Simulation summary

[r2SCAN+rVV10] pristine W(110), band of the C-O stretch of O bonded to C and two W (the higher in wavenumber of 2 such; one mode per cell) at the reacting site after the step Mo(CO)6 → Mo(CO)5* + CO*, 1.1 nm² cell (remark: the product may have lower forms): average bond length for the stretching mode = 1.273 Å, bond-parallel Cartesian force constant k∥ between the two bonded atoms = 42.3 eV/Å²
[HSE06 ΔSCF on r2SCAN+rVV10 geometries] pristine Cu2O(111), Zn atom (in C2H5Zn; bonded to C, and to 2 O and Cu of the surface) of reacted ZnEt2 (split into C2H5Zn (on Cu and O) and C2H5O (with O from the slab, with no bond to the surface)), coverage 0.81 per nm² (remark: not checked against measurements; another termination may be more stable; the surface is metastable, as it has a lower form; includes a rearrangement of the slab; other products may be lower): core-level Zn 2p3/2 binding-energy shift relative to Zn bonded to 2 C in gaseous ZnEt2 = -1.27 eV
[LAK on r2SCAN geometries] amorphous In-Ga-Zn-O (In:Ga:Zn = 1:4:1), O atom (bonded to 2 In, 1 Ga and 1 Zn; 3.26 Å from the defect) at interstitial H (charge -1; as a hydroxyl; nearest metals Ga at 2.5 Å, In at 2.7 Å, In at 2.8 Å, In at 3.2 Å and Ga at 3.2 Å) (remark: such values missed their lab check; a learned potential made the glass; metals trap two of the electrons, and in HSE06 such forms are almost never as stable as charge +1): C_Q(¹⁷O) = -2.95 MHz
[transition-state theory on RPBE//r2SCAN+rVV10] bixbyite Y2O3(111) ALD starting surface with 3.1 bridging hydroxyls (OH) per nm², reaction O-H* + TiCl4 → O-TiCl3* + HCl (first ligand exchange), 1.94 nm² cell (remark: r2SCAN+rVV10 missed its lab check on barriers; a lower path may exist): log10 of the rate constant in s⁻¹ from the adsorbed state at 100 °C = 4.8, log10 of the rate constant in s⁻¹ from the adsorbed state at 200 °C = 6.4, log10 of the rate constant in s⁻¹ from the adsorbed state at 300 °C = 7.5, log10 of the rate constant in s⁻¹ from the adsorbed state at 400 °C = 8.3
[RPBE on r2SCAN geometries] Mo3Si (space group Pm-3n), Ir on Si's site, rich limits set by the pure elements or spontaneous vacancies, ignoring other compounds (remark: not checked against measurements): defect formation energy of dissolved Ir, Mo-rich chemical potentials, bulk Ir reference = -0.24 eV, defect formation energy of dissolved Ir, Si-rich chemical potentials, bulk Ir reference = 0.99 eV
[DFT (r2SCAN)] HfSiO4 (space group I41/amd), vacancy of O next to a vacancy of O, charge -2 (remark: such values missed their lab check): O 1s binding energy shift relative to defect-free bulk in the initial-state approximation (single atom 3.3 Å from the defect centre) = -1.24 eV, initial-state chemical shift of the oxygen 1s binding energy, referenced to the perfect host, for the atom with the 3rd highest value among 3 distinct kinds located 3.5 Å from the centre of the defect = -0.95 eV, initial-state O 1s core-level binding energy shift relative to the pristine crystal for an atom 3.5 Å from the defect center (2nd highest value among 3 inequivalent site types at that distance) = -0.48 eV, initial-state O 1s core-level binding-energy shift relative to the perfect crystal (single atom 3.5 Å from the defect center, highest value among 3 inequivalent sites at that distance) = -0.30 eV, O 1s binding energy shift relative to defect-free bulk in the initial-state approximation (single atom 3.7 Å from the defect centre) = -0.91 eV, O 1s binding energy shift relative to defect-free bulk in the initial-state approximation (single atom 4.1 Å from the defect centre) = -1.33 eV
[RPBE ΔSCF on r2SCAN+rVV10 geometries] bare Ru(0001) surface, C atom (in C7H9Ru; bonded to 3 C and Ru) of the adsorbed product of the step Ru(EtCp)2 → Ru(EtCp)* + EtCp*, coverage 0.99 per nm² (remark: not checked against measurements; the product may have lower forms): core-level C 1s binding-energy shift (relative to C bonded to 3 C and Ru in gaseous Ru(EtCp)2, after adding the adsorbate-free surface's work function) = -0.48 eV
[DFT (PBEsol)] monoclinic (P21/c) Hf0.5Zr0.5O2 with Y on 6.25% of the cation sites and W on 3.12% of the cation sites, stress-free, one quasi-random Zr15Hf14Y2WO64 cell (remark: not checked against measurements): mean high-frequency relative permittivity = 5.17